Calculated properties

With BSE on r²SCAN, we obtain for DyTiSbO6 (P312) a linear dichroism in O K-edge XAS of 0.418 Mb and a redshift of the first oxygen K-edge peak from the conduction band onset by the Bethe-Salpeter equation of 1.6 eV.

With BSE on r²SCAN, we obtain for Mg2Si3O8 (C2/m) a linear dichroism in O K-edge XAS of 2.23 Mb and a redshift of the first oxygen K-edge peak from the conduction band onset by the Bethe-Salpeter equation of -1.1 eV.

Calculations on zircon-type hafnium orthosilicate with BSE on r²SCAN yield a linear dichroism in O K-edge XAS of 0.893 Mb and a redshift of the first oxygen K-edge peak from the conduction band onset by the Bethe-Salpeter equation of 0.2 eV.

Calculations on Ba4SrO5 (R-3m) with BSE on r²SCAN yield a linear dichroism in O K-edge XAS of 0.26 Mb and a redshift of the first oxygen K-edge peak from the conduction band onset by the Bethe-Salpeter equation of -1.8 eV.

Calculations on Ho4Zr3O12 (P-1) with BSE on r²SCAN yield a linear dichroism in O K-edge XAS of 3.24 Mb and a redshift of the first oxygen K-edge peak from the conduction band onset by the Bethe-Salpeter equation of 0.9 eV.

With BSE on r²SCAN, we obtain for NaCaTiTaO6 (Pc) a linear dichroism in O K-edge XAS of 0.83 Mb and a redshift of the first oxygen K-edge peak from the conduction band onset by the Bethe-Salpeter equation of 0.9 eV.

Calculations on Y2O2(O2) (C2/m) with BSE on r²SCAN yield a linear dichroism in O K-edge XAS of 1.59 Mb and a redshift of the first oxygen K-edge peak from the conduction band onset by the Bethe-Salpeter equation of 0.9 eV.

With BSE on r²SCAN, we obtain for Ruddlesden–Popper Sr3Ti2O7 (I4/mmm) a linear dichroism in O K-edge XAS of 1.25 Mb and a redshift of the first oxygen K-edge peak from the conduction band onset by the Bethe-Salpeter equation of 0.3 eV.

Calculations on TiW2O8 (C2/c) with BSE on r²SCAN yield a linear dichroism in O K-edge XAS of 2.67 Mb and a redshift of the first oxygen K-edge peak from the conduction band onset by the Bethe-Salpeter equation of 0.1 eV.

Calculations on Ba3Ga4O9 (P-1) with BSE on r²SCAN yield a linear dichroism in O K-edge XAS of 1.80 Mb and a redshift of the first oxygen K-edge peak from the conduction band onset by the Bethe-Salpeter equation of -0.1 eV.

With BSE on r²SCAN, we obtain for NdP3O9 (C2221) a linear dichroism in O K-edge XAS of 3.56 Mb and a redshift of the first oxygen K-edge peak from the conduction band onset by the Bethe-Salpeter equation of 0.5 eV.

With BSE on r²SCAN, we obtain for alumotantite (aluminium tantalate) a linear dichroism in O K-edge XAS of 1.55 Mb and a redshift of the first oxygen K-edge peak from the conduction band onset by the Bethe-Salpeter equation of 1.0 eV.

Calculations on Tl3BO3 (P63/m) with BSE on r²SCAN yield a linear dichroism in O K-edge XAS of 1.91 Mb and a redshift of the first oxygen K-edge peak from the conduction band onset by the Bethe-Salpeter equation of -0.5 eV.